- Cu4S3O (space group #121): PET-MAD-S 1.6 (machine-learned potential) lowest zone-centre optic mode frequency (negative when imaginary) 106.9 cm-1
- TlCdRhI6 (space group #149): DFT-r2SCAN lowest zone-centre optic mode frequency (negative when imaginary) 16.43 cm-1
- ZrAlSe (space group P4/nmm), on the lattice of ZrGaSe: DFT-PBEsol lowest zone-centre optic mode frequency (negative when imaginary) 96.25 cm-1
- half-Heusler HfRhBi: DFT (LDA) lowest zone-centre optic mode frequency (negative when imaginary) 140.0 cm-1
- AgCuIn2Te4 (space group #121): DFT-r2SCAN lowest zone-centre optic mode frequency (negative when imaginary) 37.43 cm-1
- CsNa2Sb (space group #225): PET-OMat-S (machine-learned potential) lowest zone-centre optic mode frequency (negative when imaginary) 56.75 cm-1
- Co2Si2Ge (space group #164): SevenNet-0 (machine-learned potential) lowest zone-centre optic mode frequency (negative when imaginary) 113.9 cm-1
- Y2LuAlO6 (space group R-3): DFT-PBEsol lowest zone-centre optic mode frequency (negative when imaginary) 136.6 cm-1, ⟨ε∞⟩ 4.326, mean long-wavelength refractive index 2.080, birefringence (ne − no) -0.148
- LuCo2Ge2 (space group I4/mmm), +1.5% uniaxial strain along [001]: DFT-PBEsol lowest zone-centre optic mode frequency (negative when imaginary) 103.9 cm-1
- BiSb (space group R3m): DFT-PBEsol lowest zone-centre optic mode frequency (negative when imaginary) 80.31 cm-1
- ScNbO4 (space group #12): PET-OMat-S+D3(BJ) (machine-learned potential) lowest zone-centre optic mode frequency (negative when imaginary) 84.18 cm-1, lattice thermal conductivity at 300 K, averaged over x, y and z 7.695 W/mK, κl,avg (300 K, no isotope scattering) 7.699 W/mK
- Sc2TiInO (space group #123): DFT-HSE06 lowest zone-centre optic mode frequency (negative when imaginary) 135.7 cm-1
- Ru2IrNi2Al5 (space group P4mm): DFT-PBEsol lowest zone-centre optic mode frequency (negative when imaginary) 76.13 cm-1, e-ph resistivity at 300 K (I ∥ ab) 10.41 micro-ohm cm, c-axis resistivity due to electron-phonon scattering at 300 K 22.27 micro-ohm cm, electron-phonon coupling parameter 0.269, electron mean free path (EMFP) at 300 K 11.89 nm
- PtSe2Br6 (space group #2): PET-OMat-S+D3(BJ) (machine-learned potential) lowest zone-centre optic mode frequency (negative when imaginary) 31.63 cm-1
- V4IrAu (space group P4/mmm): DFT-PBEsol lowest zone-centre optic mode frequency (negative when imaginary) 67.56 cm-1
- V2Sn (space group #139), biaxially strained by -2% in the (100) plane: PET-OMat-S (machine-learned potential) lowest zone-centre optic mode frequency (negative when imaginary) 183.9 cm-1
- TaAlN (space group P4/nmm): DFT-r2SCAN lowest zone-centre optic mode frequency (negative when imaginary) 92.48 cm-1
- Pb2AsI (space group R3m): MACE-MPA-0 (machine-learned potential) lowest zone-centre optic mode frequency (negative when imaginary) 41.83 cm-1
- Cs3Sc2AlSb3H3 (space group R3): PET-MAD-S 1.6+D3(BJ) (machine-learned potential) lowest zone-centre optic mode frequency (negative when imaginary) 55.45 cm-1
- Mg2CuAl (space group Amm2): DFT-HSE06 lowest zone-centre optic mode frequency (negative when imaginary) 108.2 cm-1
- MgCuF4 (space group P21/c), on the lattice of MgAgF4: DFT-HSE06 lowest zone-centre optic mode frequency (negative when imaginary) 93.99 cm-1
- SrAu2GaSn (space group #119): DFT-PBEsol lowest zone-centre optic mode frequency (negative when imaginary) 43.36 cm-1, e-ph resistivity at 300 K (I ∥ ab) 17.72 micro-ohm cm, c-axis resistivity due to electron-phonon scattering at 300 K 32.80 micro-ohm cm, electron-phonon coupling parameter 0.616, electron mean free path (EMFP) at 300 K 6.327 nm
- Ga2AlNP2 (space group P3m1), +1% biaxial strain in the (0001) plane: DFT-r2SCAN lowest zone-centre optic mode frequency (negative when imaginary) 76.52 cm-1
- Cd4Zn2Se5Te (space group P3m1), at 2 GPa: PET-OMat-S (machine-learned potential) lowest zone-centre optic mode frequency (negative when imaginary) 20.46 cm-1
- Na3Ag3Sb2 (space group #166): DFT-PBEsol lowest zone-centre optic mode frequency (negative when imaginary) 43.88 cm-1, lattice thermal conductivity at 300 K, averaged over x, y and z 0.664 W/mK, lattice contribution to the thermal conductivity normal to the c axis at 300 K 0.743 W/mK, c-axis κ_lat at 300 K 0.506 W/mK, κl,avg (300 K, no isotope scattering) 0.665 W/mK
- Co3PtMn4 (space group Im-3m): DFT-r2SCAN lowest zone-centre optic mode frequency (negative when imaginary) 133.5 cm-1
- CoPdGe4 (space group #166): DFT-r2SCAN lowest zone-centre optic mode frequency (negative when imaginary) 57.51 cm-1
- Zr3S2Se4 (space group #146), under 0.5 GPa: r²SCAN+D3(BJ) lowest zone-centre optic mode frequency (negative when imaginary) 66.79 cm-1
- BaCu2O2 (space group I41/amd), +4.5% shear strain between [001] and [100]: DFT-r2SCAN lowest zone-centre optic mode frequency (negative when imaginary) 49.73 cm-1, ⟨ε∞⟩ 5.555, mean long-wavelength refractive index 2.357
- NiSi2 (space group Fm-3m): optB88-vdW lowest zone-centre optic mode frequency (negative when imaginary) 283.9 cm-1
- Ge3Bi2S6 (space group #160): r²SCAN+rVV10 lowest zone-centre optic mode frequency (negative when imaginary) 30.08 cm-1
- AgPbAlTe3 (space group #8): DFT-PBEsol lowest zone-centre optic mode frequency (negative when imaginary) 27.90 cm-1